Computed values

Compound  Case  Theory  Remark  C_Q (e²qQ/h) of ¹¹⁵In [MHz]
reduced-density amorphous InGaZnO<sub>4</sub> (ρ = 4.75 g cm⁻³)  In atom (bonded to 5 O; to 4 O without the defect; 3.38 Å from the defect) at interstitial H (charge +1; as a hydroxyl; nearest metals Ga at 2.3 Å, Ga at 2.6 Å, In at 2.7 Å, Ga at 2.9 Å and Ga at 3.1 Å)  LAK on r2SCAN geometries  such values missed their lab check, which had only other elements; a learned potential made the glass; includes a lasting rearrangement of the glass  -155